Computed values

Crystal; Symmetry; System; Theory; Remark; Result
MnPO4; Pnma; Ti substituting for Mn, 25% Ti; r2SCAN+rVV10; not the ground state; "net spin moment of the cell 13 μB; largest spin moment on one atom 4.070 μB"
GdFeO3-type LaTiO₃ (1 0 0) surface; -; slab thickness = 11.2 Å; DFT (PBEsol); -; density of states within about 0.2 eV of the Fermi level 0.470 states/eV per atom
Sc₃ZrGe₂C₂; P3m1, no. 156; titanium on the zirconium site (Ti_Zr), 1/4 substitution; SG4; -; density of states within about 0.4 eV of the Fermi level 0.305 states/eV per atom
ZrTi₄Ir intermetallic; C2/m, no. 12; (0 1 0) face, slab thickness = 9.0 Å; HSE12; -; work function 4.18 eV
Pb₄SSeTe₂; R-3m, no. 166; neutral antisite tellurium on the lead sublattice (Te_Pb) (next to 3 Se and 3 Te), periodic cell with 32 atoms; evGW0@r2SCAN; -; "calculated widest gap near the Fermi level 0.454 eV; calculated gap between filled and empty levels 0.454 eV"
SrY₄In₅ intermetallic; P4/mmm, no. 123; (1 1 0) face, slab thickness = 8.0 Å; HSE06 hybrid DFT; -; work function 3.69 eV
NbFeIrNi intermetallic; Pmmm, no. 47; palladium on the nickel site (Pd_Ni), 1/8 substitution; r2SCAN+rVV10; -; "density of states within about 0.4 eV of the Fermi level 0.469 states/eV per atom; spin polarisation near the Fermi level -42.81 %; net spin moment of the cell 14.74 μB; largest spin moment on one atom 2.561 μB"
Ag2SnGeBr6; R3; S substituting for Br (site 1 of 2), 1 in 18; optB88-vdW; -; "calculated widest gap near the Fermi level 1.638 eV; calculated gap between filled and empty levels 0.000 eV"
barium bismuth oxide (BaBiO₃); P-1, no. 2; selenium on the bismuth site (Se_Bi) (site 2 of 2), 1/6 substitution; DFT-LDA; doubtful: it includes the strain energy of another functional's geometry; substitution energy 1.13 eV
LaZrPd₂ intermetallic; P4/mmm, no. 123; (1 1 0) face, slab thickness = 4.7 Å; HSE06 hybrid DFT; doubtful; work function 2.79 eV
CoNi intermetallic; C2/m, no. 12; (0 0 1) face, slab thickness = 3.8 Å; MEAM (force field); -; surface energy 1.81 J/m2
yttrium scandium aluminum nitride (YSc₄AlN₆); Cm, no. 8; neutral antisite yttrium on the scandium sublattice (Y_Sc) (site 2 of 4), 24 atoms per supercell, pure elements as reference; optB86b-vdW; doubtful: it includes the strain energy of another functional's geometry; formation energy 0.95 eV
Mg3HfAu4; P4/mmm; (110) surface, 11.4 Å film; PET-OMAD-S (machine-learned potential); -; surface energy 1.05 J/m2
Mo6CoPt; P4/mmm; neutral Co-on-Mo antisite (next to 2 Co, 8 Mo and 2 Pt), 32-atom cell; r2SCAN meta-GGA; -; density of states within about 0.4 eV of the Fermi level 0.959 states/eV per atom
PdO₂F₂; P-1, no. 2; neutral oxygen vacancy (V_O) (site 1 of 2), periodic cell with 30 atoms; r2SCAN+rVV10; -; "mean outward shift of the defect site's first shell of neighbours -0.554 Å; largest shift of a host atom 0.637 Å"
AgSbF₄; P4/mmm, no. 123; -; PET-MAD-S 1.6 (machine-learned potential); -; "elastic constant C44 19.42 GPa; Poisson's ratio (Hill average) 0.336; longitudinal speed of sound in a polycrystal 4.693 km/s; transverse speed of sound in a polycrystal 2.333 km/s; elastic Debye temperature 319.0 K"
Ag₈Sn intermetallic; I4/mmm, no. 139; (0 0 1) face, slab thickness = 8.1 Å; r2SCAN+SOC; doubtful: it includes the strain energy of another functional's geometry; surface energy 0.92 J/m2
Co₆LiZnGa₄ intermetallic; I4/mmm, no. 139; -; r2SCAN meta-GGA; -; bulk modulus 174 GPa
scandium cadmium nitride (Sc₂₅Cd₂N₂₇); Immm, no. 71; pair in the close arrangement; r2SCAN+rVV10; -; density of states within about 0.4 eV of the Fermi level 0.207 states/eV per atom
Ga₄BP₄Sb; -; thin film exposing the (11-20) face, thickness: approx. 8 Å, indexing: ordered cell, substitution: N for outermost P; HISS; -; calculated band gap 1.03 eV
CuIn₂PSe₂ (1 0 0) surface; I-4m2, no. 119; slab thickness = 8.2 Å; SevenNet-0 (machine-learned potential); -; surface energy 0.40 J/m2
magnesium cadmium zinc sulfide (Mg₂Cd₂ZnS₅); Cm, no. 8; -; r2SCAN meta-GGA; -; calculated smallest direct gap 2.530 eV
Ir₃CuZn₄ intermetallic; I4/mmm, no. 139; (1 0 0) face, slab thickness = 8.4 Å; SG4; doubtful: it includes the strain energy of another functional's geometry; surface energy 1.89 J/m2
Ba2CdB2O6; C2/m; (100) surface, 12.7 Å film; HSE06 hybrid DFT; -; surface energy 0.69 J/m2
Nb2PdAl3; P63/mmc; Hf substituting for Nb, 1 in 12; r2SCAN meta-GGA; -; density of states within about 0.4 eV of the Fermi level 0.451 states/eV per atom
BaPt₄In₆ intermetallic; P-6m2, no. 187; neutral indium vacancy (V_In) (11-fold site), 33 atoms per supercell, pure elements as reference; SOGGA; doubtful: it includes the strain energy of another functional's geometry; formation energy 2.29 eV
barium titanium niobium oxide (BaTi₂Nb₂O₆); P4/mmm, no. 123; -; r2SCAN+D3(BJ); -; calculated gap between filled and empty levels 0.000 eV
ordered Ba₀.₅Sr₀.₅; -; thin film exposing the (001) face, ~10 Å thick, outermost Sr replaced by Ca; DFT-LDA; -; work function 2.59 eV
hafnium palladium silicide (HfPd₂Si₂); I4/mmm, no. 139; -; vdW-DF3-opt1; -; calculated band gap 0.00 eV
Cu₂CdGeSSe₃ (0 1 0) surface; Cm, no. 8; slab thickness = 4.0 Å; PET-OMat-S (machine-learned potential); -; surface energy 0.36 J/m2
GeSiO4; P-421m; (001) surface, 11.2 Å film; DFT-LDA; -; calculated band gap 1.01 eV
HgAlSCl (11-20) surface; P3m1, no. 156; slab thickness = 5.4 Å; r2SCAN+D3(BJ)-ATM; -; electron affinity 3.81 eV